Calculated properties

## carbon–oxygen neutral-atom pair in isolation, vs. E_cm, classical scattering on the repulsive part of V(r), lowest state found
scalar-relativistic Hartree-Fock results
remark: not checked against measurements
diffusion cross-section Q⁽¹⁾ at E = 100 eV: 1.12 Å²
diffusion cross-section Q⁽¹⁾ at E = 300 eV: 0.630 Å²
diffusion cross-section Q⁽¹⁾ at E = 1000 eV: 0.231 Å²
diffusion cross-section Q⁽¹⁾ at E = 3000 eV: 0.0759 Å²

## an isolated pair of neutral Ca and La atoms, lowest electronic state found, classical scattering by the repulsive part of the potential, by centre-of-mass energy
scalar-relativistic PBE0 results
remark: not checked against measurements
diffusion cross-section Q⁽¹⁾ at E = 100 eV: 4.85 Å²
diffusion cross-section Q⁽¹⁾ at E = 300 eV: 2.90 Å²
diffusion cross-section Q⁽¹⁾ at E = 1000 eV: 1.46 Å²
diffusion cross-section Q⁽¹⁾ at E = 3000 eV: 0.739 Å²

## nickel–lanthanum neutral-atom pair in isolation, vs. E_cm, classical scattering on the repulsive part of V(r), lowest state found
scalar-relativistic MP2 results
remark: not checked against measurements; less sure, as one determinant describes the pair poorly; far from CCSD(T), as second order isn't enough
diffusion cross-section Q⁽¹⁾ at E = 100 eV: 4.07 Å²
diffusion cross-section Q⁽¹⁾ at E = 300 eV: 2.70 Å²
diffusion cross-section Q⁽¹⁾ at E = 1000 eV: 1.56 Å²
diffusion cross-section Q⁽¹⁾ at E = 3000 eV: 0.832 Å²

## helium–antimony neutral-atom pair in isolation, vs. E_cm, classical scattering on the repulsive part of V(r), lowest state found
scalar-relativistic CCSD(T) results
remark: not checked against measurements
diffusion cross-section Q⁽¹⁾ at E = 100 eV: 1.82 Å²
diffusion cross-section Q⁽¹⁾ at E = 300 eV: 0.900 Å²
diffusion cross-section Q⁽¹⁾ at E = 1000 eV: 0.363 Å²
diffusion cross-section Q⁽¹⁾ at E = 3000 eV: 0.135 Å²